{"formula": "CsYZnTe3", "sg": "Cmcm", "xc": "r2SCAN+rVV10", "modulus of rigidity (G) [GPa]": 15, "modulus of elasticity [GPa]": 36}
{"formula": "CrN2", "sg": "P63/mmc, #194", "xc": "DFT-r2SCAN", "modulus of rigidity (G) [GPa]": 250, "modulus of elasticity [GPa]": 604}
{"formula": "B2 HfRu", "xc": "DFT-r2SCAN", "modulus of rigidity (G) [GPa]": 109, "modulus of elasticity [GPa]": 278}
{"formula": "Mg3MnO4", "sg": "R-3m, #166", "xc": "r2SCAN+U", "modulus of rigidity (G) [GPa]": 112, "modulus of elasticity [GPa]": 273}